DFT (PBEsol) run on FeSi-type PtGa, geometry optimized at the r²SCAN level finished: mean Fermi velocity = 5.48 ×10⁵ m/s
r2SCAN + dilute-defect thermodynamics run on cubic cobalt monosilicide in P2₁3, Siᵢ center, forcing a single Co atom off its regular site (remark: not checked against measurements; may not be converged with the cell's size) finished: effective formation energy at low temperature (stoichiometric crystal) = 6.52 eV
PBEsol (partly with r2SCAN force constants) + T-matrix and Boltzmann transport run on zinc-blende Ge₀.₅Si₀.₅, Sn_Si center, ordered cell, neutral defect density 1e20 cm⁻³ (remark: the same calculation in r2SCAN missed its lab check; the real, disordered material conducts heat much less well) finished: mean phonon-defect scattering rate (0.5 THz) = 0.022 ns⁻¹, mean phonon-defect scattering rate (1 THz) = 0.53 ns⁻¹, mean phonon-defect scattering rate (1.5 THz) = 8.0 ns⁻¹, mean phonon-defect scattering rate (2 THz) = 160 ns⁻¹, mean phonon-defect scattering rate (3 THz) = 41 ns⁻¹, mean phonon-defect scattering rate (4 THz) = 38 ns⁻¹
rev-vdW-DF2 run on substitutional Hf at a top-layer Al site of the Al-terminated Al₃Ta(110) surface (remark: this method missed its lab check on pure metals) finished: substitution energy (Hf taken from solid Hf, Al returned to solid Al) = 1.37 eV, segregation energy (from the like site 5.3 Å deep, negative if this site is favored) = 0.12 eV
optB88-vdW//rev-vdW-DF2 run on dissociation of adsorbed SiHF into adsorbed SiF and H on Rh(211) (remark: not checked against measurements) finished: reaction energy (each species adsorbed separately) = -1.21 eV
r2SCAN molecular dynamics run on rearranged form of amorphous SiO2 with F, one impact of a neutral 50 eV Ar atom, incident along the normal, aimed at a point 0.1 Å from the middle of the widest gap between the top atoms, on a line that passes 1.84 Å from F 0.5 Å below the top and 1.56 Å from O 1.2 Å below the top, slab at 0 K, depths below the host's highest atom, negative above it (remark: one trajectory, not a mean; a learned potential made the glass) finished: kinetic energy of the slab (at 254.1 fs) = 14.49 eV
RPBE//r2SCAN+rVV10 run on HF-covered Si(100), 1.7 molecules/nm² adsorbed on the clean p(2×2) buckled-dimer reconstruction, removal of one surface atom as SiF(g), 1.18 nm² surface cell (remark: not checked against measurements; an upper bound) finished: removal energy (at the easiest site found, with any ligands taken from the surface) = 5.34 eV
r2SCAN ΔSCF on r2SCAN+rVV10 geometries run on bare GaN (10-10) substrate, Cl atom (bonded to Ga of the surface) of reacted BCl3 (split into BCl2 (on N) and Cl (on Ga)), coverage = 1.01/nm2 (remark: its lab check passed, but had no case like this; other products may be lower) finished: core-level Cl 2p3/2 binding energy (from the vacuum level of the adsorbate-free surface, calibrated to one measured line) = 202.88 eV
one-shot HSE06 on r2SCAN+rVV10 orbitals and geometries run on free-standing ZrO₂ slab (parent phase: tetragonal P42/nmc, orientation: (001), cation layers: 6), indices based on a 3.6 × 3.6 × 5.2 Å unit cell, +1.5% in-plane biaxial strain, no adsorbates (remark: not checked against measurements) finished: energy of the equally strained crystal that it was cut from relative to the bulk monoclinic (P21/c) phase without strain = 131.3 meV per cation
r2SCAN + spin-orbit coupling + Boltzmann transport with a constant relaxation time run on CsCl-type RhIn, geometry optimized at the r²SCAN level (remark: the same calculation in r2SCAN missed its lab check on Hall coefficients for a constant mean free path; the lattice has imaginary phonons at 295 K in one or more functionals; the mean Hall coefficient's sign depends on the scattering that is assumed) finished: ordinary weak-field Hall coefficient at 295 K (negative if electron-like) = 1.85 ×10⁻¹⁰ m³/C
HISS run on an O vacancy with added N near the interface of amorphous SiO2 on amorphous InGaZnO4, 3.3 Å into the amorphous InGaZnO4 from interface 1 (remark: one site in one model; includes a wider rearrangement of the stack; its depth differs with its charge; not checked against measurements) finished: binding energy (positive if bound) relative to a free N atom (charge +1 before and after) = 3.46 eV
binary-encounter-Bethe (BEB) theory on Hartree-Fock orbitals with an ωB97M-V threshold run on gaseous SiMe2(NMe2), name: (dimethylamido)dimethylsilicon (remark: not checked against measurements) finished: electron-impact ionization rate coefficient (Maxwellian electrons, kT = 2 eV) = 1.1e-15 m³/s, electron-impact ionization rate coefficient (Maxwellian electrons, kT = 3 eV) = 5.3e-15 m³/s, electron-impact ionization rate coefficient (Maxwellian electrons, kT = 5 eV) = 2.6e-14 m³/s, electron-impact ionization rate coefficient (Maxwellian electrons, kT = 10 eV) = 1.2e-13 m³/s
r2SCAN-D4//ωB97X-D3(BJ) run on removal of one oxygen atom from an isolated SeOCl molecule to leave SeCl (remark: not checked against measurements) finished: bond dissociation energy at 0 K = 4.21 eV
CCSD(T)//PBE0-D3(BJ) run on gas-phase reaction NHCHCHNH → NHCHCN + H2 (remark: the same calculation in ωB97M-V missed its lab check on main-group barriers) finished: activation enthalpy at 298 K (one step) = 401.5 kJ/mol
PBE0-D3(BJ) run on gaseous Al(C2H5)2Br finished: Al-Br distance (centre to ligand) = 2.274 Å, Al-C distance (centre to ligand) = 1.953 Å, intrinsic atomic orbital charge on the central Al = 1.02 e, Bader charge on the central Al = 2.27 e
DFT (LDA) run on AlN (wurtzite), Gd content 16.7% of cation sites, (0001) film, -2% biaxial strain, Al₄₀Gd₈N₄₈ SQS cell, homogeneous polarization switching via the h-BN-like structure (remark: the same calculation in r2SCAN+rVV10 missed its lab check; real films switch at far lower fields) finished: intrinsic coercive field from the path's steepest slope (forward) = 45.0 MV/cm, intrinsic coercive field from the path's steepest slope (backward) = 44.1 MV/cm
harmonic transition-state theory on rev-vdW-DF2 run on the reaction RuH(PF2)2* → RuH(PF2)* + PF2* on Ru(0001) (remark: this method missed its lab check on barriers; an earlier saddle may be higher) finished: log10 of the forward rate constant in s⁻¹ (200 °C) = 7.1, log10 of the forward rate constant in s⁻¹ (300 °C) = 8.0, log10 of the forward rate constant in s⁻¹ (400 °C) = 8.6, log10 of the backward rate constant in s⁻¹ (300 °C, per site at unit coverages) = 8.0
DFT (r2SCAN) run on 4H-SiC in P63mc, Al on Si's site next to interstitial H, 4H polytype, charge 0, Cs symmetry, local vibrational mode: the highest of 4, mainly a stretch of C-H (remark: rough, as the stretch pulls hard on its neighbours) finished: isotope shift of the harmonic wavenumber (D in place of the defect's H) = -799.6 cm-1, harmonic H/D wavenumber ratio (D in place of the defect's H) = 1.367, isotope shift of the harmonic wavenumber (¹³C in place of ¹²C at a C 1.10 Å from the defect's H) = -7.5 cm-1
DFT (LDA) run on GaN (wurtzite), Y content 41.7% of cation sites, stress-free, one Ga₂₈Y₂₀N₄₈ SQS, homogeneous ferroelectric reversal along the path through the layered-hexagonal nonpolar reference (remark: the same calculation in r2SCAN+rVV10 missed its lab check; real films switch at far lower fields) finished: intrinsic coercive field from the path's steepest slope (forward) = 16.3 MV/cm, intrinsic coercive field from the path's steepest slope (backward) = 18.9 MV/cm
DFT (PBEsol) run on tetragonal niobium trialuminide in I4/mmm, vacancy-mediated Nb self-diffusion jump, D0_22 structure, jump vector (-1, 0, 0) in fractional coordinates, jump length 3.83 Å (remark: not checked against measurements; another atom leaves its site on the way) finished: energy barrier = 7.35 eV
r2SCAN+rVV10 run on Si₃₂P₄O₇₄ model of phosphosilicate glass with one phosphorus atom per eight silicon atoms, one He atom, TS at one cell's bottleneck, 9 Si/1 P/10 O ring, center 2.21 Å from nearest undisplaced glass atom, min. contact He–O 2.41 Å (remark: the glass is a bond-switching model) finished: Bader charge of He = -0.02 e, largest displacement of an atom of the glass = 0.20 Å, strain energy of the glass = 0.03 eV
harmonic transition-state theory on RPBE//rev-vdW-DF2 run on surface reaction HF(ads) → F(ads) + H(ads) on Al/Ir-terminated IrAl(110) finished: log10 of the forward rate constant in s⁻¹ (200 °C) = 12.1, log10 of the forward rate constant in s⁻¹ (300 °C) = 12.1, log10 of the forward rate constant in s⁻¹ (400 °C) = 12.1, log10 of the backward rate constant in s⁻¹ (300 °C, per site at unit coverages) = 3.3, log10 of the reaction probability per collision from the gas (300 °C) = -2.6
rev-vdW-DF2//r2SCAN+rVV10 run on SnF₄(001) surface, reaction Sn* + F* + CH4(g) → Sn(CH3)* + HF(g) at a top Sn atom (originally bonded to 6 F), 1.65 nm² surface cell (remark: not checked against measurements) finished: reaction energy of the ligand's uptake = 0.03 eV
PBE0-D3(BJ)/SMD//B3LYP-D4 run on HF attack on a GeF₃-OSiH₃ cluster representing oxidized SiGe with Ge–O bond rupture in aqueous medium, with 3 extra explicit water molecules and 1 M etchant, via an associative route (remark: this method missed its lab check; no saddle was found, so a constrained structure stands in for it; in ωB97M-V/SMD it lies below a neighboring minimum, so is no barrier from that side) finished: Gibbs energy of the first transition state relative to the separated reactants (Ge-O forms, 25 °C) = 33.1 kJ/mol
r2SCAN-D4//ωB97X-D3(BJ) run on gas-phase ion-pair formation e⁻ + Hf(EtCp)(NMe2)3 → Hf(EtCp)(NMe2)2⁺ (rearranged) + NMe2⁻ + e⁻ (remark: not checked against measurements) finished: thermochemical threshold energy at 0 K = 8.13 eV
r2SCAN ΔSCF on r2SCAN+rVV10 geometries run on aminated monoclinic HfO2(001), with 3.8 bridging NH2 and 3.8 bridging OH per nm², surface Hf atom (bonded to 5 O and N, and to O of the adsorbate; 1.3 Å below the adsorbate-free surface's top heavy atom) beside intact adsorbed acetic acid, coverage 0.95 per nm² (remark: its lab check passed, but had no case like this; the surface is metastable, as it has a lower form; its calibration, in a metal, may not carry over; at best metastable, as a reacted form is lower; a bond of the surface opens; less sure for a transition metal in a compound) finished: core-level Hf 4f7/2 binding energy (from the vacuum level of the adsorbate-free surface, calibrated to one measured line) = 20.72 eV
rev-vdW-DF2 run on SiH₃CH₃* → SiH₂CH₃* + H* on the Si-terminated Mo₃Si(110) surface (remark: this method missed its lab check) finished: activation barrier from the adsorbed reactant = 0.31 eV, energy of the transition state relative to the gas-phase reactant = -1.12 eV
DFT (r2SCAN) run on polar orthorhombic (Pca21) Hf0.5Zr0.5O2 with Ba on 3.12% of the cation sites and compensating vacancies on 1.56% of the O sites, (001) film at 0% biaxial strain, one quasi-random Zr16Hf15BaO63 cell (remark: not checked against measurements) finished: mean static permittivity (at fixed strain) = 24.1, static permittivity normal to the film (at fixed strain) = 25.7, mean optical permittivity = 4.85, static permittivity along the long axis a (at fixed strain) = 21.1, static permittivity along b (at fixed strain) = 25.4, static permittivity along the polar axis c (at fixed strain) = 25.7
PBE0-D3(BJ) run on gas-phase reaction WOCl4(NHMe2) → WOCl4 + HNMe2 (remark: this method missed its lab check) finished: bond dissociation enthalpy at 298 K = 96.7 kJ/mol, reaction entropy at 298 K and 1 bar = 173 J/(mol K)
HSE06 on r2SCAN+rVV10 geometries run on SnS-structured monolayer SnSe, ε_biaxial = -4%, optimised from a polar initial guess (remark: not checked against measurements) finished: valence band maximum relative to the vacuum above (at 0.75 of the way from Γ to X) = -4.481 eV, conduction band minimum relative to the vacuum above (at 0.80 of the way from Γ to Y) = -3.072 eV
harmonic transition-state theory on RPBE//rev-vdW-DF2 run on the reaction dmap* → CH3N(CH2)CH2CH(CH3)O* + H* on Ni(111), dmap: 1-dimethylamino-2-propoxide finished: log10 of the forward rate constant in s⁻¹ (200 °C) = 2.9, log10 of the forward rate constant in s⁻¹ (300 °C) = 4.6, log10 of the forward rate constant in s⁻¹ (400 °C) = 5.9, log10 of the backward rate constant in s⁻¹ (300 °C, per site at unit coverages) = 6.1
DFT (r2SCAN) run on amorphous InGaZnO_x (In/Ga/Zn molar ratio 5/1/3), O atom (neighbours Zn at 1.91 Å (which has 4 O), Zn at 2.00 Å (4 O), Zn at 2.03 Å (5 O), In at 2.12 Å (5 O)), pristine, quenched model 1 (remark: not checked against measurements; a learned potential made the glass) finished: initial-state O 1s binding-energy shift (relative to its element's mean in the defect-free film) = -0.02 eV